Task: estimate the r2SCAN molecular dynamics result for the recoil ejection of H from the surface of p(2×2)-reconstructed Si(100) slab (initially adsorbate-free, tilted dimers) with HBr added at an areal density of 6.8 nm⁻² (kick along the outward normal to the H atom, which has 1 H-Si bond to the surface and lies 1.61 Å below the highest atom, 1.18 nm² cell at 0 K, one trajectory after a recoil of 4.032 eV).
Answer: sphere-integrated magnetic moment on the H after 1.96 fs 0.00 μB, sphere-integrated magnetic moment on the H after 4.07 fs 0.00 μB, sphere-integrated magnetic moment on the H after 6.18 fs 0.00 μB, sphere-integrated magnetic moment on the H after 9.93 fs 0.30 μB, sphere-integrated magnetic moment on the H after 16.17 fs 0.35 μB and sphere-integrated magnetic moment on the H after 24.35 fs 0.37 μB